Computed values

rhombohedral cadmium chloride hydroxide (Cd(OH)Cl) (R-3m, no. 166); HSE06+D3; density ρ 4.47 g/cc
hexagonal LuB3C3 (P-62m, no. 189); r2SCAN; density ρ 5.29 g/cc; cohesive energy 6.89 eV/atom
tetragonal ScTiTaOs4Al (P4/mmm, no. 123); r2SCAN; density ρ 14.60 g/cc; E_compound − E_competing phases 32 meV per atom; cohesive energy 7.21 eV/atom; N(E_F) 0.44 per eV per atom
clinopyroxene calcium magnesium metasilicate; r²SCAN+rVV10; density ρ 3.31 g/cc; E_compound − E_competing phases -19 meV per atom; cohesive energy 6.32 eV/atom; vs observed: density = 3.29 g/cm³ (diopside, single crystal)
trigonal Co15Au5N4 (P-3m1, no. 164); r2SCAN; density ρ 11.63 g/cc; E_compound − E_competing phases 73 meV per atom; cohesive energy 4.40 eV/atom; N(E_F) 0.50 per eV per atom
tetragonal Ru5GaAl7 (I4mm, no. 107); r2SCAN; density ρ 7.18 g/cc; E_compound − E_competing phases 21 meV per atom; cohesive energy 5.28 eV/atom; N(E_F) 0.19 per eV per atom
monoclinic Cs15Ca16RhI16Br32 (Cm, no. 8); r²SCAN0; density ρ 3.87 g/cc
hexagonal HoErOs4 (P63mc, no. 186); r²SCAN+rVV10; density ρ 17.36 g/cc; E_compound − E_competing phases 1 meV per atom; N(E_F) 1.00 per eV per atom
triclinic KNb13O33 (P1, no. 1); r2SCAN; density ρ 4.41 g/cc; E_compound − E_competing phases 2 meV per atom; cohesive energy 6.67 eV/atom
hexagonal Ba3(BO3)P (P63/mmc, no. 194); r2SCAN; density ρ 4.65 g/cc; E_compound − E_competing phases -34 meV per atom; cohesive energy 5.53 eV/atom
tetragonal NaMo6Sb2 (I4/mmm, no. 139); r2SCAN; density ρ 8.46 g/cc; E_compound − E_competing phases 58 meV per atom; cohesive energy 4.48 eV/atom; N(E_F) 0.49 per eV per atom
tetragonal Ca9ReO9 (P4/nmm, no. 129); PBEsol; density ρ 4.47 g/cc; E_compound − E_competing phases 73 meV per atom; N(E_F) 0.06 per eV per atom
orthorhombic Y7In3O2 (Cmmm, no. 65); r2SCAN; density ρ 6.07 g/cc; E_compound − E_competing phases 48 meV per atom; cohesive energy 4.88 eV/atom; N(E_F) 0.49 per eV per atom
orthorhombic Mn2Pd (Immm, no. 71); r2SCAN; density ρ 8.12 g/cc; cohesive energy 3.87 eV/atom; N(E_F) 0.591 per eV per atom
rhombohedral Rh3Te8 (R-3, no. 148); r2SCAN; density ρ 8.02 g/cc; E_compound − E_competing phases -10 meV per atom; cohesive energy 3.53 eV/atom; N(E_F) 0.30 per eV per atom
tetragonal CaPd6Ag (P4/mmm, no. 123); r2SCAN; density ρ 10.05 g/cc; E_compound − E_competing phases 37 meV per atom; cohesive energy 3.96 eV/atom; N(E_F) 0.93 per eV per atom